amorphous Ga-Zn-O with Ga:Zn = 1:1, Ga atom (neighbours O at 1.81, 1.83, 1.85 and 1.86 Å; nearest metal Zn at 3.05 Å; 4.11 Å from the defect) at an O vacancy (charge +1; the missing O was bonded to 2 Ga and 1 Zn; nearest metals Ga at 1.9 Å, Zn at 2.2 Å, Ga at 2.9 Å, Ga at 3.0 Å and Ga at 3.6 Å)
functional: LAK on r²SCAN geometries
remark: not checked against measurements; a learned potential made the glass; the isotropic part lacks core polarization; this form is never the stable one in HSE06
isotropic ⁶⁹Ga hyperfine coupling: -28.1 MHz
principal ⁶⁹Ga hyperfine value (smallest in size): -27.0 MHz
principal ⁶⁹Ga hyperfine value (middle in size): -28.5 MHz
principal ⁶⁹Ga hyperfine value (largest in size): -28.7 MHz

amorphous multicomponent oxide with In, Ga and Zn cations in a mole ratio of 3:1:1, Ga atom (neighbours O at 1.83, 1.84 and 1.88 Å; nearest metal Ga at 3.16 Å; 1.89 Å from the defect) with the most spin in its sphere at an O vacancy (charge +1; the missing O was bonded to 2 In, 1 Ga and 1 Zn; nearest metals Ga at 1.9 Å, In at 2.4 Å, In at 2.5 Å, Zn at 2.5 Å and In at 3.6 Å)
functional: DFT-r2SCAN
remark: not checked against measurements; a learned potential made the glass; it may ionize in a larger cell; this method's Ga and In couplings were 30 to 70% too small in two measured radicals; the isotropic part lacks core polarization; this form is never the stable one in HSE06
isotropic ⁶⁹Ga hyperfine coupling: 1489 MHz
principal ⁶⁹Ga hyperfine value (smallest in size): 1441 MHz
principal ⁶⁹Ga hyperfine value (middle in size): 1444 MHz
principal ⁶⁹Ga hyperfine value (largest in size): 1581 MHz

Ga2O3 in the amorphous phase, Ga atom (neighbours O at 1.83, 1.86 and 1.91 Å; nearest metal Ga at 3.06 Å; 1.82 Å from the defect) with the most spin in its sphere at an O vacancy (charge +1; the missing O was bonded to 3 Ga; nearest metals Ga at 1.8 Å, Ga at 2.1 Å, Ga at 3.0 Å, Ga at 3.2 Å and Ga at 3.3 Å)
functional: HSE06 on r²SCAN geometries
remark: not checked against measurements; a learned potential made the glass; this method's Ga and In couplings were 30 to 70% too small in two measured radicals; the isotropic part lacks core polarization; this form is never the stable one in HSE06
isotropic ⁶⁹Ga hyperfine coupling: 3434 MHz
principal ⁶⁹Ga hyperfine value (smallest in size): 3347 MHz
principal ⁶⁹Ga hyperfine value (middle in size): 3349 MHz
principal ⁶⁹Ga hyperfine value (largest in size): 3604 MHz

amorphous Ga-Zn-O with Ga:Zn = 5:1, Ga atom (neighbours O at 1.79, 1.84, 1.89 and 1.92 Å; nearest metal Ga at 3.01 Å; 4.45 Å from the defect) at an O vacancy holding one H (charge 0; as H on metal; the missing O was bonded to 3 Ga; nearest metals Ga at 1.7 Å, Ga at 1.8 Å, Ga at 2.4 Å, Ga at 3.4 Å and Ga at 3.7 Å)
functional: HSE06 on r²SCAN geometries
remark: not checked against measurements; a learned potential made the glass; this method's Ga and In couplings were 30 to 70% too small in two measured radicals; the isotropic part lacks core polarization; this form is never the stable one in HSE06
isotropic ⁶⁹Ga hyperfine coupling: 17.7 MHz
principal ⁶⁹Ga hyperfine value (smallest in size): 15.8 MHz
principal ⁶⁹Ga hyperfine value (middle in size): 16.1 MHz
principal ⁶⁹Ga hyperfine value (largest in size): 21.0 MHz

amorphous phase of InGaZnO4 (3 K/ps quench), Ga atom (neighbours O at 1.90, 1.92, 1.97, 1.98 and 1.99 Å; nearest metal Zn at 2.80 Å; 3.74 Å from the defect) at interstitial H (charge 0; as H on metal; nearest metals Zn at 1.7 Å, Ga at 2.2 Å, Ga at 2.7 Å, In at 2.9 Å and Zn at 3.2 Å)
functional: DFT-r2SCAN
remark: a learned potential made the glass; this method's Ga and In couplings were 30 to 70% too small in two measured radicals; the isotropic part lacks core polarization; this form is never the stable one in HSE06
isotropic ⁶⁹Ga hyperfine coupling: -35.9 MHz
principal ⁶⁹Ga hyperfine value (smallest in size): -34.2 MHz
principal ⁶⁹Ga hyperfine value (middle in size): -36.6 MHz
principal ⁶⁹Ga hyperfine value (largest in size): -36.8 MHz

amorphous multicomponent oxide with In, Ga and Zn cations in a mole ratio of 1:1:4, Ga atom (neighbours O at 1.81, 1.82, 1.84 and 1.89 Å; nearest metal Zn at 2.79 Å; 4.6 Å from the defect) at an O vacancy (charge +1; the missing O was bonded to 1 In, 1 Ga and 1 Zn; nearest metals Ga at 1.7 Å, In at 2.1 Å, Zn at 2.4 Å, In at 3.5 Å and In at 3.5 Å)
functional: HSE06 on r²SCAN geometries
remark: not checked against measurements; a learned potential made the glass; it may ionize in a larger cell; this method's Ga and In couplings were 30 to 70% too small in two measured radicals; the isotropic part lacks core polarization; this form is never the stable one in HSE06
isotropic ⁶⁹Ga hyperfine coupling: 82.0 MHz
principal ⁶⁹Ga hyperfine value (smallest in size): 77.0 MHz
principal ⁶⁹Ga hyperfine value (middle in size): 77.0 MHz
principal ⁶⁹Ga hyperfine value (largest in size): 92.0 MHz

amorphous multicomponent oxide with In, Ga and Zn cations in a mole ratio of 1:3:2, Ga atom (neighbours O at 1.80, 1.80 and 1.81 Å; nearest metal Zn at 2.99 Å; 1.82 Å from the defect) at an O vacancy (charge +1; the missing O was bonded to 2 In, 1 Ga and 1 Zn; nearest metals In at 1.7 Å, Ga at 1.8 Å, Zn at 2.6 Å, In at 2.6 Å and Ga at 3.7 Å)
functional: DFT-r2SCAN
remark: not checked against measurements; a learned potential made the glass; this method's Ga and In couplings were 30 to 70% too small in two measured radicals; the isotropic part lacks core polarization; this form is never the stable one in HSE06
isotropic ⁶⁹Ga hyperfine coupling: 202 MHz
principal ⁶⁹Ga hyperfine value (smallest in size): 169 MHz
principal ⁶⁹Ga hyperfine value (middle in size): 171 MHz
principal ⁶⁹Ga hyperfine value (largest in size): 265 MHz

amorphous multicomponent oxide with In, Ga and Zn cations in a mole ratio of 1:2:1, Ga atom (neighbours O at 1.84, 1.87 and 1.95 Å; nearest metal Zn at 2.94 Å; 1.9 Å from the defect) with the most spin in its sphere at an O vacancy (charge +1; the missing O was bonded to 3 Ga; nearest metals Ga at 1.8 Å, Ga at 1.9 Å, Ga at 2.1 Å, Zn at 2.7 Å and Ga at 3.6 Å)
functional: HSE06 on r²SCAN geometries
remark: not checked against measurements; a learned potential made the glass; this method's Ga and In couplings were 30 to 70% too small in two measured radicals; the isotropic part lacks core polarization; this form is never the stable one in HSE06
isotropic ⁶⁹Ga hyperfine coupling: 2759 MHz
principal ⁶⁹Ga hyperfine value (smallest in size): 2676 MHz
principal ⁶⁹Ga hyperfine value (middle in size): 2678 MHz
principal ⁶⁹Ga hyperfine value (largest in size): 2922 MHz

amorphous multicomponent oxide with In, Ga and Zn cations in a mole ratio of 1:4:1, Ga atom (neighbours O at 1.84, 1.85, 1.89 and 1.95 Å; nearest metal Zn at 3.09 Å; 2.03 Å from the defect) at an O vacancy (charge +1; the missing O was bonded to 3 Ga; nearest metals Ga at 1.8 Å, Ga at 2.0 Å, Ga at 2.2 Å, Ga at 3.1 Å and Zn at 3.1 Å)
functional: HSE06 on r²SCAN geometries
remark: not checked against measurements; a learned potential made the glass; it may ionize in a larger cell; this method's Ga and In couplings were 30 to 70% too small in two measured radicals; the isotropic part lacks core polarization; this form is never the stable one in HSE06
isotropic ⁶⁹Ga hyperfine coupling: 147 MHz
principal ⁶⁹Ga hyperfine value (smallest in size): 141 MHz
principal ⁶⁹Ga hyperfine value (middle in size): 142 MHz
principal ⁶⁹Ga hyperfine value (largest in size): 157 MHz

amorphous In-Ga oxide (In:Ga = 1:2), Ga atom (neighbours O at 1.83, 1.89 and 1.95 Å; nearest metal Ga at 2.91 Å; 1.92 Å from the defect) with the most spin in its sphere at an O vacancy holding one H (charge 0; as H on metal; the missing O was bonded to 2 Ga; nearest metals Ga at 1.6 Å, Ga at 1.9 Å, Ga at 2.6 Å, In at 3.2 Å and Ga at 3.5 Å)
functional: HSE06 on r²SCAN geometries
remark: not checked against measurements; a learned potential made the glass; it may ionize in a larger cell; this method's Ga and In couplings were 30 to 70% too small in two measured radicals; the isotropic part lacks core polarization; this form is never the stable one in HSE06
isotropic ⁶⁹Ga hyperfine coupling: 3829 MHz
principal ⁶⁹Ga hyperfine value (smallest in size): 3744 MHz
principal ⁶⁹Ga hyperfine value (middle in size): 3745 MHz
principal ⁶⁹Ga hyperfine value (largest in size): 3998 MHz

amorphous In-Ga-Zn oxide (In:Ga:Zn = 1:3:6), Ga atom (neighbours O at 1.81, 1.81 and 1.89 Å; nearest metal Zn at 2.68 Å; 1.83 Å from the defect) with the most spin in its sphere at an O vacancy (charge +1; the missing O was bonded to 2 Ga and 2 Zn; nearest metals Ga at 1.8 Å, Zn at 2.2 Å, Zn at 2.4 Å, Ga at 3.0 Å and Zn at 3.1 Å)
functional: HSE06 on r²SCAN geometries
remark: not checked against measurements; a learned potential made the glass; it may ionize in a larger cell; this method's Ga and In couplings were 30 to 70% too small in two measured radicals; the isotropic part lacks core polarization; this form is never the stable one in HSE06
isotropic ⁶⁹Ga hyperfine coupling: 1820 MHz
principal ⁶⁹Ga hyperfine value (smallest in size): 1747 MHz
principal ⁶⁹Ga hyperfine value (middle in size): 1752 MHz
principal ⁶⁹Ga hyperfine value (largest in size): 1959 MHz

amorphous Ga-Zn-O with Ga:Zn = 1:5, Ga atom (neighbours O at 1.81, 1.85 and 1.91 Å; nearest metal Zn at 2.76 Å; 1.59 Å from the defect) with the most spin in its sphere at an O vacancy (charge +1; the missing O was bonded to 2 Ga and 1 Zn; nearest metals Ga at 1.6 Å, Zn at 1.8 Å, Ga at 2.1 Å, Zn at 3.4 Å and Zn at 3.4 Å)
functional: HSE06 on r²SCAN geometries
remark: not checked against measurements; a learned potential made the glass; this method's Ga and In couplings were 30 to 70% too small in two measured radicals; the isotropic part lacks core polarization; this form is never the stable one in HSE06
isotropic ⁶⁹Ga hyperfine coupling: 1747 MHz
principal ⁶⁹Ga hyperfine value (smallest in size): 1670 MHz
principal ⁶⁹Ga hyperfine value (middle in size): 1672 MHz
principal ⁶⁹Ga hyperfine value (largest in size): 1899 MHz

amorphous In-Ga-O with In:Ga = 1:5, Ga atom (neighbours O at 1.93, 1.94, 1.97, 1.97 and 1.98 Å; nearest metal Ga at 2.84 Å; 2.22 Å from the defect) at interstitial H (charge 0; as unbonded H; nearest metals Ga at 2.2 Å, Ga at 2.9 Å, Ga at 3.0 Å, Ga at 3.1 Å and Ga at 3.1 Å)
functional: HSE06 on r²SCAN geometries
remark: a learned potential made the glass; this method's Ga and In couplings were 30 to 70% too small in two measured radicals; the isotropic part lacks core polarization; this form is never the stable one in HSE06
isotropic ⁶⁹Ga hyperfine coupling: -102 MHz
principal ⁶⁹Ga hyperfine value (smallest in size): -85.0 MHz
principal ⁶⁹Ga hyperfine value (middle in size): -110 MHz
principal ⁶⁹Ga hyperfine value (largest in size): -112 MHz

amorphous Ga-Zn-O with Ga:Zn = 1:2, Ga atom (neighbours O at 1.80, 1.87, 1.88 and 1.88 Å; nearest metal Zn at 2.99 Å; 4.92 Å from the defect) at an O vacancy (charge +1; the missing O was bonded to 3 Ga; nearest metals Ga at 1.6 Å, Ga at 1.9 Å, Ga at 2.4 Å, Zn at 3.5 Å and Zn at 3.7 Å)
functional: LAK on r²SCAN geometries
remark: not checked against measurements; a learned potential made the glass; the isotropic part lacks core polarization; this form is never the stable one in HSE06
isotropic ⁶⁹Ga hyperfine coupling: 29.0 MHz
principal ⁶⁹Ga hyperfine value (smallest in size): 26.1 MHz
principal ⁶⁹Ga hyperfine value (middle in size): 26.2 MHz
principal ⁶⁹Ga hyperfine value (largest in size): 34.7 MHz

amorphous multicomponent oxide with In, Ga and Zn cations in a mole ratio of 2:3:1, Ga atom (neighbours O at 1.84, 1.84 and 1.94 Å; nearest metal Ga at 3.14 Å; 1.8 Å from the defect) with the most spin in its sphere at an O vacancy (charge +1; the missing O was bonded to 2 In and 1 Ga; nearest metals Ga at 1.8 Å, In at 2.5 Å, In at 2.5 Å, Zn at 2.9 Å and Ga at 3.0 Å)
functional: LAK on r²SCAN geometries
remark: not checked against measurements; a learned potential made the glass; it may ionize in a larger cell; the isotropic part lacks core polarization; this form is never the stable one in HSE06
isotropic ⁶⁹Ga hyperfine coupling: 2762 MHz
principal ⁶⁹Ga hyperfine value (smallest in size): 2694 MHz
principal ⁶⁹Ga hyperfine value (middle in size): 2696 MHz
principal ⁶⁹Ga hyperfine value (largest in size): 2895 MHz

amorphous In-Ga-Zn oxide (In:Ga:Zn = 2:1:2), Ga atom (neighbours O at 1.80, 1.83 and 1.84 Å; nearest metal Zn at 3.08 Å; 1.89 Å from the defect) at an O vacancy (charge +1; the missing O was bonded to 2 Ga and 1 Zn; nearest metals Ga at 1.6 Å, Ga at 1.9 Å, Zn at 2.1 Å, Zn at 3.0 Å and In at 3.2 Å)
functional: DFT-r2SCAN
remark: not checked against measurements; a learned potential made the glass; this method's Ga and In couplings were 30 to 70% too small in two measured radicals; the isotropic part lacks core polarization; this form is never the stable one in HSE06
isotropic ⁶⁹Ga hyperfine coupling: 313 MHz
principal ⁶⁹Ga hyperfine value (smallest in size): 281 MHz
principal ⁶⁹Ga hyperfine value (middle in size): 285 MHz
principal ⁶⁹Ga hyperfine value (largest in size): 374 MHz